Simulation summary

an O vacancy with added H and OH near the interface of HfO2/SiO2 on Si0.75Ge0.25(001) strained to Si (0.1 Å into the amorphous SiO2 from interface 1, the upper (001) face of Si0.75Ge0.25 against SiO2) was studied in HISS (remark: one site in one model; a lower structure may be missing; not checked against measurements), where its binding energy (positive if bound) relative to a free H atom and a free OH radical (charge 0 before and after) equals 6.15 eV, its binding energy (positive if bound) relative to a free H atom and a free OH radical (Fermi level at the VBM of Si0.75Ge0.25) equals 6.15 eV, its binding energy (positive if bound) relative to a free H atom and a free OH radical (Fermi level at mid-gap of Si0.75Ge0.25) equals 6.15 eV and its binding energy (positive if bound) relative to a free H atom and a free OH radical (Fermi level at the CBM of Si0.75Ge0.25) equals 6.15 eV.